Calculated properties

- bare Rh(111) surface, C atom (bonded to H and 2 C, and to Rh of the surface; C-C 1.44 to 1.46 Å, C-surface Rh 2.20 Å) of intact adsorbed Ru(EtCp)2, adsorption density 1.01 nm⁻²: RPBE ΔSCF on r2SCAN+rVV10 geometries (remark: not checked against measurements; partly dissociated, with a bond stretched by over 18%) C 1s BE shift from Ru(EtCp)2 vapor (reference atom: C bonded to H, 2 C and Ru, with heavy neighbors at 1.43, 1.43 and 2.18 Å), with the work function of the surface before adsorption added -0.80 eV
- shorted capacitor of wurtzite Al0.67Sc0.33N (0001) on Ti-ended TiN(111) and under Ru(0001), 8 cation planes thick, ordered alloy with zigzag chains of the rarer cation, rock-salt TiN and hcp Ru strained to fit the film, abrupt single-domain model, polarized toward the top interface: PBEsol on r2SCAN+rVV10 geometries (remark: not checked against measurements; the bottom electrode is strained by up to 5.6%) electric field in the film perpendicular to the interfaces (positive in the polarisation direction) 4.9 MV/cm